DFT results

DD-PBE0 on HSE06 geometries predicts that the complex formed by Sc on the Zr site and Cl on the O site in m-O$_2$Zr (charge +1, spin 1/2, on the O site with 3 Zr at a mean 2.09 Å, about C1 symmetry, nucleus: Cl with 3 O at 2.40 to 2.73 Å, 1 Sc at 2.41 Å and 3 Zr at 2.54 to 3.09 Å, part of the defect, 2.4 Å from the atom with the most spin) (remark: this charge is never the stable one; the isotropic part lacks core polarization) has an isotropic ³⁵Cl hyperfine coupling a of 64.4 MHz and an axial ³⁵Cl hyperfine coupling b (A∥ = a + 2b) of 23.9 MHz.